Simulation summary

Within r²SCAN, a C–F defect pair (C_Si–F_O) in α-quartz SiO2 (P3221) (charge -1, C1 symmetry, local vibrational mode: the 3rd highest of 3, in a phonon gap) (remark: its lab check passed, but had no case like this) is found to have a harmonic isotopic shift Δν relative to ¹²C on ¹³C labeling of the defect's C atom of -17.5 cm^-1.

An H atom (neighbours Zn at 1.70 Å (which has 4 O), Zn at 2.04 Å (4 O); nearest O at 2.28 and 2.31 Å) with the most spin in its sphere at interstitial H (charge 0; as H on metal; nearest metals Zn at 1.7 Å, Zn at 2.0 Å, In at 2.9 Å, In at 3.0 Å and In at 3.2 Å) in amorphous In-Ga-Zn oxide (In:Ga:Zn = 3:1:1) was studied in LAK on r²SCAN geometries (remark: a learned potential made the glass; the structure isn't a minimum in HSE06; this form is never the stable one in HSE06), where its s-channel spin population in the atom's projector augmented-wave sphere equals 0.243 electrons.

A H interstitial defect in B1 MgO (chemical potentials referenced to the elemental phases) was studied in rev-vdW-DF2 with HSE06 band edges (remark: not checked against measurements), where its midgap formation energy equals 1.95 eV and its equilibrium charge state for a mid-gap Fermi level equals 1 e.

Within RPBE//rev-vdW-DF2, the reaction Si2H6* → 2 SiH3* on Mo(110) precovered with 4.5 N(CH3)2 per nm² (1.12 nm² cell) (remark: it may split as it lands; only an estimate, as no saddle converged; the reactant is unbound in this method, so this means little) is found to have a forward barrier Ea,fwd, referenced to the adsorbed reactant of 1.89 eV.

substitutional point defect S_N in an unsupported h-BN monolayer was studied in r²SCAN+rVV10 with spin–orbit coupling (remark: such values missed their lab check), where its (+/0) donor level above the valence band equals 2.69 eV, its (+1/0) charge transition level relative to the vacuum level equals -3.35 eV, its (0/−) acceptor level above the valence band equals 4.30 eV and its (0/-1) charge transition level relative to the vacuum level equals -1.74 eV.

Within ωB97M-V/SMD//B3LYP-D4 with no outer waters, the aqueous species MoO2(H2PO4)2(OH)(H2O)⁻ (distorted octahedral, singlet, ligand bound by 2 phosphoryl O, protonated at phosphoryl O ×4; ligand, in any protonation state: phosphate) is found to have a lowest Wiberg bond order from Mo to the ligand's phosphoryl O of 0.27, a highest Wiberg bond order from Mo to the ligand's phosphoryl O of 0.48, a min. WBI(Mo=O) of 1.74, a highest WBI among the Mo–oxo bonds of 1.76, a Mo–OH Wiberg bond index of 0.77 and a Mo–O(water) Wiberg bond order of 0.17.

a layer of atomic H on the Al/Ni-terminated NiAl(110) surface (θ_H = 10.0 atoms/nm²) was studied in BEEF-vdW on rescaled rev-vdW-DF2 geometries (remark: the same calculation in rev-vdW-DF2 missed its lab check on pure metals), where its mean adsorption energy per H atom (H taken from gaseous ½ H2, negative if exothermic) equals -0.08 eV.

the gas-phase dissociation SnMe3(OiPr) → SnMe2(OiPr) + CH3 was studied in r²SCAN-D4//ωB97X-D3(BJ) (remark: not checked against measurements), where its bond dissociation energy (BDE) at 0 K equals 2.60 eV.

Within r²SCAN with HSE06 band edges, Si incorporated on the O sublattice in orthorhombic HfZrO4 (Cmmm) (site 4g, first coordination shell of 1 Hf and 2 Zr, d_avg = 2.10 Å, growth conditions minimizing the formation energy, μ_Si = -0.02 eV and μ_O = -4.64 eV with the elemental references set to zero) (remark: an unsure finite-size correction; the host itself is unstable; the chemical potentials are unsure; not checked against measurements) is found to have an E_f(q = +6, EF = E_VBM) of -16.58 eV and a midgap formation energy of -0.69 eV.

gaseous WOF4(OMe2)⁺ (doublet, in loosely held pieces, cation of: (dimethyl ether)tetrafluorooxotungsten) was studied in ωB97X-D3(BJ), where its q_Hirshfeld(W) equals 1.03 e, its minimum Hirshfeld charge on a single F atom equals -0.22 e, its most positive Hirshfeld charge on a single F atom equals -0.15 e, its Hirshfeld spin population on the W atom equals 0.00, its least positive Hirshfeld spin population of any fluorine atom equals 0.00 and its maximum Hirshfeld atomic spin population for F equals 0.01.

gaseous Ru(iPrCp)⁺ (singlet, cation of: (isopropylcyclopentadienyl)ruthenium) was studied in ωB97X-D3(BJ), where its ZPE correction equals 4.649 eV.

the reaction MoCl* → Mo* + Cl* on Si-terminated tetragonal MoSi2(112) precovered with 7.3 Si per nm² (surface cell area 1.24 nm²) was studied in r²SCAN+rVV10//rev-vdW-DF2 (remark: this method puts whole depositions too far uphill; the surface itself rearranges; the layer rearranges into a higher form than its reference, and a lower one may exist; the layer rearranges into a lower form than its reference; the search may have missed a lower arrangement of the layer; the products may have a lower form, or attract), where its reaction energy for separately adsorbed reactants and products equals -0.07 eV.

Within RPBE//rev-vdW-DF2, CH2OH(ads) → CH2(ads) + OH(ads) on ScSi(010) (Sc/Si termination, cell axes c < a < b) is found to have a forward barrier Ea,fwd, referenced to the adsorbed reactant of 0.63 eV.

Within r²SCAN, Cl interstitial migration in tetragonal Ru2Al3 (I4/mmm) (at the highest saddle for diffusion within the (001) plane, Cl next to 5 Al and 1 Ru, host Ru displaced off the lattice sites) (remark: rough, from a coarse k-mesh) is found to have a relaxation volume ΔV_rel of 24.5 Å3.

Ru interstitial in a-HfSiO4 (charge state +2, averaged over cells) was studied in r²SCAN (remark: not checked against measurements; a learned potential made the glass), where its Em (10 Å, from lowest-energy site) equals 1.98 eV.

The etch step (*N)2(*NH)TiF + H2O(g) → (*N)2TiF(OH)···*NH2 (H2O adding across the Ti-N back bond (to *NH); Ti in place of the reacting Si atom) on β-Si3N4(0001) with 6.0 × 10¹⁴ NH2/cm² and 6.0 × 10¹⁴ NH/cm² (1.50 nm² surface cell) was studied in r²SCAN+rVV10 (remark: this method missed its lab check on barriers), where its activation energy Ea with respect to the adsorbed reactant state equals 0.63 eV, its ΔETS vs. isolated reactants equals 0.08 eV and its ΔE‡_rev equals 0.58 eV.

the gas-phase dissociative ionization e⁻ + TiEtCl2 → TiEtCl⁺ + Cl + 2 e⁻ was studied in CCSD(T)//ωB97X-D3(BJ) (remark: not checked against measurements), where its thermodynamic threshold (T = 0 K) equals 11.75 eV.

Within ωB97X-D3(BJ), gaseous B2H6⁻ (doublet, rearranged, anion of: diborane) (remark: the ion is at best metastable) is found to have a Hirshfeld atomic charge of each B of -0.13 e, a Hirshfeld atomic charge of each H of -0.12 e, a Hirshfeld atomic spin population of each B of 0.39 and a Hirshfeld atomic spin population of each H of 0.04.

HfO2 (polar orthorhombic Pca2₁) doped with Sc on 6.25% of the cation sublattice and charge-balanced by vacancies on 1.56% of O sites ((111) film, equibiaxial strain -1%, one SQS realization, cell contents Hf30Sc2O63) was studied in PBEsol (remark: not checked against measurements), where its computed bandgap (counting any defect levels) equals 3.50 eV.

Within r²SCAN, fcc Rh(111) after random deposition of 8.0 F atoms per nm² and a subsequent anneal (averaged over 2 configurations, surface cell area 100 Å²) (remark: not checked against measurements) is found to have a k∥-conserving fraction of electron reflection of 0.29 and an electron interband reflection coefficient of 0.53.

Within r²SCAN, an O vacancy decorated with 2 H atoms close to the a-Al2O3/bixbyite-In2O3(001) interface (in the bixbyite In2O3 region, d = 4.7 Å from interface 1) (remark: one site in one model; the passivant doesn't stay bonded at the defect; the same calculation in HSE06 missed its lab check) is found to have an ε(+4/+2) above EV of bixbyite In2O3 of 1.22 eV.

Within HSE06, Ag incorporated on the La sublattice in hexagonal La2O3 (remark: this charge state isn't settled) is found to have a nearest-neighbour distance dNN of Ag (neighbour: O), charge +3 of 1.98 Å and an off-center distance of the Ag dopant, charge state +3 of 1.06 Å.

Within harmonic transition-state theory on r²SCAN+rVV10//rev-vdW-DF2, the CH2NCH2* + O* → CH2NCH* + OH* step on the (111) surface of Cu (remark: the same calculation in rev-vdW-DF2 missed its lab check on barriers) is found to have a log10 of the forward rate coefficient in s⁻¹ per surface site at 200 °C, for unit coverages of the reactants of 3.7, a log10 of the forward rate coefficient in s⁻¹ per surface site at 300 °C, for unit coverages of the reactants of 5.3, a log10 of the forward rate coefficient in s⁻¹ per surface site at 400 °C, for unit coverages of the reactants of 6.5 and a log10 of the site-normalized backward rate constant in s⁻¹ at unit coverages, 300 °C of 5.5.

A Zn atom (bonded to 4 O at 1.88 to 2.00 Å) in amorphous InGaZnO4 quenched at 3 K/ps (defect-free, melt-quenched sample 8) was studied in r²SCAN with semicore states (remark: such values missed their lab check; a learned potential made the glass), where its C_Q(⁶⁷Zn) equals -18.3 MHz.

wurtzite AlN with B on 16.7% of the cation sites ((0001) film at -2% biaxial strain, one quasi-random Al40B8N48 cell, single domain) was studied in PBEsol (remark: not checked against measurements; linear only in small strains), where its elastic stiffness C11 equals 455 GPa, its elastic stiffness C12 equals 176 GPa, its elastic stiffness C13 equals 120 GPa, its elastic stiffness C33 equals 410 GPa and its elastic stiffness C44 equals 115 GPa.

Within r²SCAN-D4//ωB97X-D3(BJ), the gas-phase dissociative electron attachment e⁻ + CH2ClI → CH2Cl⁻ + I (remark: not checked against measurements) is found to have a thermodynamic threshold (T = 0 K) of 1.48 eV.

L12 Pt3Ag (Pm-3m) was studied in PBEsol + Boltzmann transport (remark: the same calculation in r2SCAN missed its lab check), where its electron mean free path at 295 K, ρλ/ρph equals 8.88 nm and its current-weighted electron MFP at 295 K equals 11.7 nm.

Within transition-state theory on r²SCAN+rVV10, the reaction O-H* + Ge2H6 → O-GeH3* + GeH4 on amorphous Si2N2O with 1.7 NH2, 3.4 OH and 3.4 NH per nm² (1.18 nm² cell, gas at 10 Pa) (remark: this method missed its lab check on sticking probabilities; a lower path may exist; its edge-sharing tetrahedra may be unusually reactive; one patch of a glass that a learned potential made; the saddle may be that of another motion; the slab has a lower form; with estimated vibrations) is found to have a log10 of the prefactor of the reaction from the adsorbed state in s⁻¹ at 250 °C of 11.6 and a log10(k/s⁻¹) from the adsorbed state at 250 °C of -5.0.

an O vacancy near the interface of HfO2/SiO2 on Si0.75Ge0.25(001) strained to Si (2.6 Å into the amorphous SiO2 from interface 1, the upper (001) face of Si0.75Ge0.25 against SiO2, total charge 0, reaction: among the atoms of Si-Si + H2, a step that breaks H-H and forms Hf-O, Si-H and Si-H) was studied in RPBE (remark: one path at one site in one model; not checked against measurements), where its energy of the final state with respect to the neutral site plus free H2 equals -1.63 eV.

Within r²SCAN, Ir on Al's site paired with one Al vacancy in IrAl (Pm-3m) (remark: this method missed its lab check on diffusion in compounds) is found to have a migration barrier of 1.74 eV.

Off-center Cl on W's site in W5Si3 (I4/mcm) (the 16k W site) was studied in RPBE (remark: not checked against measurements), where its defect formation energy relative to the lowest-energy Cl site at the W-rich limit where a native defect becomes spontaneous equals 0.05 eV, its defect formation energy relative to the lowest-energy Cl site at the Si-rich limit where a native defect becomes spontaneous equals 0.00 eV and its formation energy above that of the most favorable Cl site, for chemical potentials at the middle of their allowed range equals 0.00 eV.

a free-standing (-111) slab of monoclinic (P21/c) HfO2 with 6 cation layers (1 substitutional Ba (surface-layer Hf site) and 1 V_O per 44 Å² supercell, clean slab) was studied in one-shot HSE06 on r²SCAN+rVV10 orbitals and geometries (remark: not checked against measurements), where its solution energy (taking up rock-salt BaO and giving off monoclinic HfO2) equals -1.160 eV per Ba.